crystal; symmetry; method; result
Zr₂AlN; P6₃/mmc; DFT-r2SCAN; "ρ 5.65 g cm⁻³; energy above the convex hull of competing phases 57 meV atom⁻¹; cohesive energy (E_coh) 6.14 eV atom⁻¹; DOS at EF 0.37 per eV per atom"
ScGeTe₃; P2₁/m; r2SCAN+rVV10; "ρ 5.60 g cm⁻³; energy above the convex hull of competing phases 72 meV atom⁻¹; cohesive energy (E_coh) 3.83 eV atom⁻¹; DOS at EF 0.37 per eV per atom"
gadolinium fluoride sulfate; P2₁/c; DFT-r2SCAN; "ρ 5.26 g cm⁻³; energy above the convex hull of competing phases 22 meV atom⁻¹; cohesive energy (E_coh) 5.43 eV atom⁻¹"
ZrSe₅; Cmcm; r2SCAN+D4; "ρ 5.05 g cm⁻³; energy above the convex hull of competing phases 35 meV atom⁻¹; DOS at EF 0.00 per eV per atom"
CePd₂Sn₂; P2₁/m; DFT-r2SCAN; "ρ 8.72 g cm⁻³; energy above the convex hull of competing phases -9 meV atom⁻¹; cohesive energy (E_coh) 4.54 eV atom⁻¹; DOS at EF 0.58 per eV per atom"
Hf₅MnRu₄; P4/mmm; DFT-r2SCAN; "ρ 13.53 g cm⁻³; energy above the convex hull of competing phases 28 meV atom⁻¹; cohesive energy (E_coh) 6.71 eV atom⁻¹; DOS at EF 0.31 per eV per atom"
Co₄Ga₃Ge; Im3̄m; DFT-r2SCAN; "ρ 9.17 g cm⁻³; energy above the convex hull of competing phases 45 meV atom⁻¹; cohesive energy (E_coh) 4.04 eV atom⁻¹; DOS at EF 0.25 per eV per atom"
Tb₂Ir₂Cu; Immm; DFT-r2SCAN; "ρ 13.06 g cm⁻³; energy above the convex hull of competing phases -3 meV atom⁻¹; DOS at EF 0.56 per eV per atom"
BeGeAsP; Cc; DFT-r2SCAN; "ρ 4.19 g cm⁻³; energy above the convex hull of competing phases 3 meV atom⁻¹; cohesive energy (E_coh) 3.77 eV atom⁻¹"
Ni₂VTe₃; P2₁/m; DFT-r2SCAN; "ρ 6.60 g cm⁻³; energy above the convex hull of competing phases -14 meV atom⁻¹; cohesive energy (E_coh) 3.82 eV atom⁻¹; DOS at EF 0.40 per eV per atom"
Y2CuSi; Amm2; DFT (LDA); "ρ 5.39 g cm⁻³; energy above the convex hull of competing phases 25 meV atom⁻¹; DOS at EF 0.89 per eV per atom"
Ti₄SnSe₈; P3̄m1; r2SCAN+rVV10; "ρ 4.94 g cm⁻³; energy above the convex hull of competing phases 44 meV atom⁻¹; cohesive energy (E_coh) 4.61 eV atom⁻¹; DOS at EF 0.50 per eV per atom"